DFT-HSE06 predicts that the Ba3CaRu2O9(01-11) surface (P-3m1) (top layer CaRu2O6, then O, from the bulk band edges) has an ionisation energy of 6.1 eV. r2SCAN with HSE06 band edges predicts that K incorporated on the Ba sublattice in Ba2LaNbO6 (C2/m) (in the growth that favours it most) (remark: further charges may be stable) has a formation energy (charge +1, Fermi level at VBM) of 0.29 eV and a formation energy (charge -1, Fermi level at VBM) of 2.20 eV. DFT-r2SCAN gives the (001) surface of Pt5ZnP (P4/mmm) (ending in half a plane of P over 2 Pt) an outward displacement of the outermost P atoms relative to the slab centre of -0.38 Å. r2SCAN with HSE06 band edges gives an Al-site vacancy in CuAu-ordered GaAlAs2 (in the growth that favours it most) (remark: further charges may be stable) an energy of defect formation with the Fermi level at the gap centre of 2.58 eV. r2SCAN with HSE06 band edges gives interstitial Rb in RbSmO2 (R-3m) (remark: further charges may be stable) a number of unpaired electrons in the +1 charge state of 0.00 and a number of unpaired electrons in the 0 charge state of 1. DFT-r2SCAN gives a self-trapped electron polaron in Bi(BF4)3 (P6_3/m) an E_trap of 2.22 eV, a level depth from the CBM (E_CBM − E) of 4.55 eV and a strain energy of the distorted lattice of 2.33 eV. r2SCAN+rVV10 predicts that the In2AlSb3(1 1 6) surface (I-4m2) (top layer In2AlSb3, then In2AlSb3) has a surface energy of 0.6 J m-2. r2SCAN+rVV10 with HSE06 band edges gives N incorporated on the Se sublattice in BaLaAuTeSe2 (Cmcm) (in the growth that favours it most) (remark: further charges may be stable) a formation energy (charge +1, Fermi level at VBM) of 3.65 eV, a formation energy (charge 0, Fermi level at VBM) of 3.60 eV and a formation energy (charge -1, Fermi level at VBM) of 3.81 eV. DFT-HSE06 predicts that O on N's site next to a vacancy of Si in Si2N2O (Cmc21) (remark: O_N–v_Si can rearrange into a lower defect; v_Si(-3) may not be converged; v_Si can rearrange into a lower defect) has a pairing energy (isolated defects minus complex) for O(N)• + V(Si)′′′ → (O(N)-V(Si))′′ of 4.40 eV. r2SCAN+rVV10 predicts that the AgSb2F12(0 0 1) surface (P-1) (top layer F, then F and SbF, from the bulk band edges) (remark: The electron affinity lies outside the usual range, so it may be wrong) has an electron affinity (EA) of 9.2 eV. DD-RSH-CAM predicts that a Se-site vacancy in Si2Se3S (Cm) (site 2a at 0.12 0 0.35) has a (0/1−) level relative to the valence band maximum of 3.41 eV and a (0/1−) level's depth below the conduction band minimum of 0.26 eV. r2SCAN with HSE06 band edges gives N incorporated on the O sublattice in Ti2O(PO4)2 (P-1) (site 2i at 0.1 0.24 0.21) an emission bandwidth at 300 K for electron capture by a center of charge 0 of 0.80 eV. r2SCAN with HSE06 band edges predicts that C incorporated on the O sublattice in Ge(TeO3)2 (P2_1/c) (site 4e at 0.29 0.15 0.99) has a number of unpaired electrons in the +4 charge state of 0.00, a number of unpaired electrons in the +2 charge state of 0.00, a number of unpaired electrons in the +1 charge state of 1, a number of unpaired electrons in the 0 charge state of 0.00, a number of unpaired electrons in the -1 charge state of 1 and a number of unpaired electrons in the -2 charge state of 0.00. r2SCAN with HSE06 band edges gives O vacancy in Mg3ZnO4 (Cm) (site 2a at 0.3 0 0.3) (remark: further charges may be stable) an emission bandwidth at 300 K for hole capture by a center of charge +1 of 0.65 eV. r2SCAN+rVV10 with HSE06 band edges gives interstitial Li in zinc-blende MgSe (F-43m) (in the growth that favours it most) an energy of defect formation with the Fermi level at the gap centre of -0.49 eV. r2SCAN+rVV10 gives the (110) surface of SrSnP (P4/nmm) (ending in SrSnP over SrSnP) a work function of 3.6 eV.